Calculated properties

GaN(10-10), with one F on each top Ga and one H on each top N, surface F atom (bonded to Si of the adsorbate; accepting an H bond from N; 0.7 Å above the adsorbate-free surface's top heavy atom) beside reacted SiMe3Cl (split into C3H9FSi (with F from the slab, with no bond to the surface) and Cl (on Ga)), adsorbed at an areal density of 1.01/nm²
functional: r²SCAN ΔSCF on r²SCAN+rVV10 geometries
remark: its lab check passed, but had no case like this; other products may be lower
BE(F 1s) relative to E$_{vac}$ of the surface prior to adsorption (single-line experimental calibration): 691.79 eV

clean (110)-oriented InP surface, F atom (bonded to In of the surface; one of 2 alike) of reacted SF6 (split into F3S (with no bond to the surface), 2 × F (on In) and F (on P)), adsorbed at an areal density of 0.68/nm²
functional: PBEsol ΔSCF on r²SCAN+rVV10 geometries
remark: its lab check passed, but had no case like this; other products may be lower
BE(F 1s) relative to E$_{vac}$ of the surface prior to adsorption (single-line experimental calibration): 688.96 eV

fluorine-passivated Si(100)-2×1 surface with a single F on every dimer atom, F atom (in C4F5; bonded to C; F-C 1.31 Å; one of 4 alike) of reacted hexafluorobutadiene (split into C4F5 (on Si) and F (on Si)), adsorbed at an areal density of 0.85/nm²
functional: PBEsol ΔSCF on r²SCAN+rVV10 geometries
remark: its lab check passed, but had no case like this; other products may be lower
BE(F 1s) relative to E$_{vac}$ of the surface prior to adsorption (single-line experimental calibration): 693.86 eV

film of SiO$_{2}$ on (110) Si$_{0.75}$Ge$_{0.25}$ fully strained to Si, added F atom (bonded to 1 Si at 1.59 Å; 2.1 Å into the amorphous SiO2 from the interface) at a Si dangling bond (backed by two O and one Si) with added F (charge 0; 1.7 Å into the amorphous SiO2 from the interface) in a stack
functional: r²SCAN ΔSCF on HSE06 geometries
remark: atoms' shifts narrowly missed their lab check; one small model of the interface
F 1s core-level energy below the Si$_{0.75}$Ge$_{0.25}$ valence band maximum, with one-point calibration to experiment: 686.07 eV

(2×2)-O_fcc/Ir(111) at θ_O = 0.25, F atom (bonded to Ti, and to Ir of the surface; F-Ti 2.08 Å, F-surface Ir 2.06 Å) of intact adsorbed TiF4, adsorbed at an areal density of 0.98/nm²
functional: PBEsol ΔSCF on r²SCAN+rVV10 geometries
remark: its lab check passed, but had no case like this; partly dissociated, with a bond stretched by over 18%; a bond of the surface opens
F 1s core-level binding energy (CLBE, Fermi-level reference, aligned to one measured peak): 683.28 eV

pristine (-111) facet of m-ZrO$_{2}$, F atom (in F3S; bonded to S, and to Zr of the surface; F-S 1.86 Å, F-surface Zr 2.29 Å) of reacted SF4 (split into F3S (on O and Zr) and F (on Zr)), adsorbed at an areal density of 0.75/nm²
functional: HSE06 ΔSCF on r²SCAN+rVV10 geometries
remark: its lab check passed, but had no case like this; other products may be lower
BE(F 1s) relative to E$_{vac}$ of the surface prior to adsorption (single-line experimental calibration): 690.45 eV

hydroxylated β-Ga$_{2}$O$_{3}$(010) surface with 5.8 terminal and 5.8 bridging OH groups per nm², F atom (in F6Mo; bonded to Mo, and to Ga of the surface; accepting an H bond from O; one of 2 alike) of reacted MoF6 (split into F5MoO (with O from the slab, on Ga) and F (on Ga)), adsorbed at an areal density of 0.73/nm²
functional: r²SCAN ΔSCF on r²SCAN+rVV10 geometries
remark: its lab check passed, but had no case like this; other products may be lower
BE(F 1s) relative to E$_{vac}$ of the surface prior to adsorption (single-line experimental calibration): 689.69 eV

distorted cubic TaN(100) without adsorbates, F atom (bonded to B) of intact adsorbed BF3, adsorbed at an areal density of 0.65/nm²
functional: r²SCAN ΔSCF on r²SCAN+rVV10 geometries
remark: its lab check passed, but had no case like this; the thin slab distorts; the surface is metastable, as it has a lower form; the slab is probably too thin, so it may be 0.4 eV off
F 1s core-level binding energy (CLBE, Fermi-level reference, aligned to one measured peak): 687.19 eV

pristine (-111) facet of m-HfO$_{2}$, F atom (bonded to Si, and to Hf of the surface; F-Si 1.68 Å, F-surface Hf 2.32 Å) of intact adsorbed SiF4, adsorbed at an areal density of 0.76/nm²
functional: PBEsol ΔSCF on r²SCAN+rVV10 geometries
remark: its lab check passed, but had no case like this; at best metastable, as a reacted form is lower
BE(F 1s) relative to E$_{vac}$ of the surface prior to adsorption (single-line experimental calibration): 691.97 eV

nitrided SiO2 on the polar faces of 4H-SiC, added F atom (bonded to 1 C at 1.43 Å; 0.5 Å into the amorphous SiO2 from the interface at the C face (000-1) of 4H-SiC) at a C dangling bond (backed by three Si) with added F (charge 0; 0.2 Å into the 4H-SiC from the interface at the C face (000-1) of 4H-SiC) in a stack
functional: HSE06 ΔSCF
remark: atoms' shifts narrowly missed their lab check; one small model of the interface
F 1s core-electron binding energy (CEBE) from the 4H-SiC VBM, with one-line calibration to experiment: 684.29 eV

(0001) surface of β-Si$_{3}$N$_{4}$ with OH and NH coverages of 6.0 and 6.0 nm⁻², F atom (bonded to W; accepting 2 H bonds from O) of intact adsorbed WF6, adsorbed at an areal density of 0.67/nm²
functional: PBEsol ΔSCF on r²SCAN+rVV10 geometries
remark: its lab check passed, but had no case like this; the surface is metastable, as it has a lower form; a bond of the surface opens
BE(F 1s) relative to E$_{vac}$ of the surface prior to adsorption (single-line experimental calibration): 690.31 eV

bare (0001) surface of α-Al$_{2}$O$_{3}$, F atom (bonded to Al of the surface) of reacted SF4 (split into F3S (on O) and F (on Al)), adsorbed at an areal density of 0.73/nm²
functional: HSE06 ΔSCF on r²SCAN+rVV10 geometries
remark: its lab check passed, but had no case like this; other products may be lower
BE(F 1s) relative to E$_{vac}$ of the surface prior to adsorption (single-line experimental calibration): 689.40 eV